formula & space group & system & theory & result & lab value \\
\hline
VLiI$_{2}$F & P2/m & - & DFT-PBEsol & largest spin moment on one atom 2.011 μB & - \\
TiTaWAl$_{9}$ & Fmm2 & - & MACE-MPA-0 (machine-learned potential) & lowest optical phonon at the zone centre (negative if imaginary) 81.48 cm⁻¹ & - \\
spinel CdY$_{2}$Se$_{4}$ & Fd$\bar{3}$m & - & HSE06@PBE & calculated band gap 1.50 eV & - \\
zinc-blende BeSe & F$\bar{4}$3m & +2% strain along [110], no Poisson relaxation & MS2 & calculated band gap 3.05 eV & unstrained BeSe (F-43m): band gap 4.0 eV \\